{"compound": "freestanding (-111)-oriented monoclinic Hf0.5Zr0.5O2 (P21/c) thin film with a thickness of 2 cation layers", "system": "Hf and Zr in alternate planes, in-plane lattice relaxed, with areas as cut, bare", "method": "HSE06 on r2SCAN+rVV10 geometries", "remark": "this method missed its lab check; the k-mesh can miss a band edge", "ionisation energy (from the bulk band edge, face with the higher vacuum level) [eV]": 7.94, "ionisation energy (from the bulk band edge, face with the lower vacuum level) [eV]": 7.80}
{"compound": "Pca2_1 HfO2 (001) slab in vacuum (4 cation layers)", "system": "polar axis c, in-plane lattice relaxed, with areas as cut, bare, faces named by its polarization as cut", "method": "one-shot HSE06 on r2SCAN+rVV10 orbitals and geometries", "remark": "not checked against measurements; the film left that phase as it relaxed, and what it became depends on the search; the k-mesh can miss a band edge", "ionisation energy (polarization's positive face) [eV]": 9.23, "ionisation energy (polarization's negative face) [eV]": 9.23, "electron affinity (polarization's positive face) [eV]": 2.98, "electron affinity (polarization's negative face) [eV]": 2.97, "theoretical band gap (counting any surface states) [eV]": 6.2}